Computed values

Task: estimate the r2SCAN molecular dynamics result for the recoil ejection of NH2 from the surface of aminated monoclinic HfO2(001), with 3.8 bridging NH2 and 3.8 bridging OH per nm² (T = 0 K, supercell area 1.06 nm², one trajectory following a 5.858 eV outward normal recoil of the whole NH2 species, with its N atom 0.82 Å deeper than the topmost atom and 2 N–Hf bonds to the surface).
Answer: force pulling the NH2 back (at 6.54 fs) 3.08 eV/Å, force pulling the NH2 back (at 13.57 fs) 3.02 eV/Å, force pulling the NH2 back (at 22.39 fs) 2.25 eV/Å, force pulling the NH2 back (at 34.17 fs) 1.41 eV/Å, force pulling the NH2 back (at 50.67 fs) 0.50 eV/Å and force pulling the NH2 back (at 70.17 fs) 0.21 eV/Å